Calculated properties

V8Rh (space group No. 139), neutral vanadium-site vacancy (next to 8 V), 27-atom cell, Rh-rich / DFT (PBEsol) / formation energy 2.77 eV
CsHg2TlTe4 (space group I222) / DFT (r2SCAN) / formation energy -0.44 eV per atom
Cd4ZnS4Te (space group No. 44) / hybrid DFT (HSE06) / computed smallest direct gap 1.403 eV
In5As2P2Sb (space group No. 1) / DFT (PBEsol) / energy of mixing from In5As4Sb and In5P4Sb in the I-4 structure 1.588 meV/atom
BaSrZn4AlSn3 (space group No. 24) / DFT (PBEsol) / formation energy -0.38 eV per atom
MnFe4Al3 (space group No. 123), (110)-oriented surface, 9.9 Å film / DFT (PBEsol) / work function 4.79 eV
La3AlGa3 (space group No. 44) / SG4 / density of states within about 0.4 eV of the Fermi level 0.923 states/eV per atom / energy of mixing from La3Ga4 and La3Al4 in the Immm structure -11.42 meV/atom
Y2Ni2Al3Ga (space group No. 8) / MACE-MPA-0 (machine-learned potential) / bulk modulus 81 GPa
NbCl2BrI (space group No. 71) / r²SCAN+D3(BJ) / lattice constant a 7.356 Å / lattice constant b 8.125 Å / lattice constant c 9.648 Å
Sr4Cu4SOSe2F4 (space group No. 107) / SCAN+rVV10 (remark: doubtful) / hole mass (harmonic mean over directions) 1.006 m_e
Nb5Mo4Fe (space group No. 123), (110)-oriented surface, 9.0 Å film / hybrid DFT (HSE06) (remark: doubtful) / work function 4.50 eV
ordered AuIn0.5Al1.5 (space group No. 115), neutral gold-on-indium antisite, 24-atom cell, from the pure elements / rev-vdW-DF2 (remark: doubtful: it includes the strain energy of another functional's geometry) / formation energy 0.11 eV